1. monoclinic Pd5Hg (No. 12): GGA-PBEsol theoretical density 13.25 g/cc, avg. NN distance rNN 2.768 angstrom, cell parameter a 4.824 angstrom, unit-cell edge length b 8.355 angstrom, lattice constant c 4.831 angstrom, interaxial angle β in the conventional cell 109.5 deg
2. Ta3Si (I-4): r²SCAN theoretical density 14.10 g/cc, avg. NN distance rNN 2.584 angstrom, cell parameter a 10.26 angstrom, lattice constant c 5.116 angstrom, mean first-shell distance at the Ta site 2.911 angstrom; vs expt.: Ta3Si (PTi3 type, P42/n): density 14.11 g/cm³
3. hexagonal NaRbLa2O4 (No. 187): GGA-PBEsol theoretical density 5.252 g/cc, avg. NN distance rNN 2.528 angstrom, cell parameter a 3.667 angstrom, lattice constant c 12.23 angstrom, average distance from the Na site to its 6 nearest neighbors 2.693 angstrom
4. orthorhombic CoCu4Ti7 (No. 35): r²SCAN theoretical density 6.071 g/cc, avg. NN distance rNN 2.467 angstrom, cell parameter a 4.761 angstrom, unit-cell edge length b 8.402 angstrom, lattice constant c 8.863 angstrom, mean first-shell distance at the Ti site 2.750 angstrom
5. ZrCu8 (I4/mmm): r²SCAN theoretical density 8.628 g/cc, avg. NN distance rNN 2.517 angstrom, cell parameter a 7.872 angstrom, lattice constant c 3.725 angstrom, average distance from the Cu site to its 12 nearest neighbors 2.620 angstrom
6. triclinic Ta5VRhNi (No. 1), P1 order with 58% unlike pairs: r²SCAN theoretical density 14.46 g/cc, avg. NN distance rNN 2.584 angstrom, cell parameter a 7.113 angstrom, unit-cell edge length b 7.116 angstrom, lattice constant c 8.737 angstrom
7. hexagonal Zr4PbCdC2 (No. 187): r²SCAN theoretical density 7.931 g/cc, avg. NN distance rNN 2.527 angstrom, cell parameter a 3.375 angstrom, lattice constant c 15.04 angstrom, average distance from the Pb site to its 6 nearest neighbors 3.179 angstrom
8. triclinic C5H4P2O3Se2 (No. 2), at 2 GPa: HSE06+D3 theoretical density 2.575 g/cc, avg. NN distance rNN 1.388 angstrom, average distance from the P site to its 2 nearest neighbors 1.409 angstrom
9. tetragonal WMo2Ru2 (No. 107): r²SCAN theoretical density 12.60 g/cc, avg. NN distance rNN 2.620 angstrom, cell parameter a 3.117 angstrom, lattice constant c 15.68 angstrom, average distance from the Ru site to its 14 nearest neighbors 2.905 angstrom
10. orthorhombic LaNiGaSi (No. 63): GGA-PBEsol theoretical density 6.681 g/cc, avg. NN distance rNN 2.556 angstrom, cell parameter a 4.152 angstrom, unit-cell edge length b 16.94 angstrom, lattice constant c 4.176 angstrom, average distance from the Ni site to its 5 nearest neighbors 2.366 angstrom
11. cubic Cs2SiF6 (No. 225): r²SCAN theoretical density 3.863 g/cc, avg. NN distance rNN 2.030 angstrom, cell parameter a 8.885 angstrom, average distance from the Si site to its 6 nearest neighbors 1.700 angstrom; vs expt.: a = 8.89 Å (K2PtCl6 type (J1_1))
12. tetragonal BaW7O9 (No. 123): r²SCAN theoretical density 12.71 g/cc, avg. NN distance rNN 2.103 angstrom, cell parameter a 4.111 angstrom, lattice constant c 12.12 angstrom, mean first-shell distance at the W site 2.064 angstrom
13. tetragonal WVPd4 (No. 123): r²SCAN theoretical density 12.44 g/cc, avg. NN distance rNN 2.698 angstrom, cell parameter a 2.744 angstrom, lattice constant c 11.71 angstrom, average distance from the V site to its 12 nearest neighbors 2.682 angstrom
14. orthorhombic RuIrCu2Al2 (No. 42): r²SCAN theoretical density 9.741 g/cc, avg. NN distance rNN 2.416 angstrom, cell parameter a 4.655 angstrom, unit-cell edge length b 9.162 angstrom, lattice constant c 7.584 angstrom, average distance from the Ir site to its 13 nearest neighbors 2.755 angstrom
15. orthorhombic Zn4SeTe3 (No. 65): GGA-PBEsol theoretical density 6.949 g/cc, avg. NN distance rNN 2.745 angstrom, cell parameter a 7.973 angstrom, unit-cell edge length b 11.18 angstrom, lattice constant c 3.879 angstrom, average distance from the Zn site to its 6 nearest neighbors 2.787 angstrom
16. monoclinic AsSe (No. 15), at 4.5 GPa: r2SCAN+D3(BJ) theoretical density 5.587 g/cc, avg. NN distance rNN 2.378 angstrom, shortest distance between arsenic and a neighbouring atom 2.373 angstrom; vs expt.: AsSe (monoclinic, P21/c) at ambient pressure: density 4.811 g/cm³